DFT results

silicon zirconium oxide glass (Zr/(Si+Zr) = 0.21) / r2SCAN+rVV10 (remark: a learned potential made the glass) / volumetric mass density: 2.739 g cm⁻³ / tensile modulus: 69.1 GPa / mean number of nearest neighbours around a cation: 4.29 / average bond length: 1.730 angstrom / energy of formation: -3.09 eV per atom
Ge–Sb–Se–S glass (48 at.% Ge, 17 at.% Sb, 27 at.% Se and 8 at.% S) / r2SCAN+rVV10 (remark: a learned potential made the glass) / volumetric mass density: 4.983 g cm⁻³ / tensile modulus: 39.4 GPa / average number of nearest neighbors per atom: 3.16 / average bond length: 2.521 angstrom / energy of formation: -0.0371 eV per atom
Si-B-Al-O-N glass (cation ratio Si:B:Al = 63:28:9, N/(N+O) = 0.46) / r2SCAN+rVV10 (remark: a learned potential made the glass) / volumetric mass density: 2.533 g cm⁻³ / tensile modulus: 131 GPa / mean number of nearest neighbours around a cation: 3.74 / average bond length: 1.639 angstrom / energy of formation: -1.94 eV per atom
Ge–As–Sb–Te–Se glass (8 at.% Ge, 27 at.% As, 16 at.% Sb, 40.2 at.% Te and 8.8 at.% Se) / a learned potential / volumetric mass density: 5.345 g cm⁻³ / total atomic number density: 31.02 atoms/nm³ / average number of nearest neighbors per atom: 2.773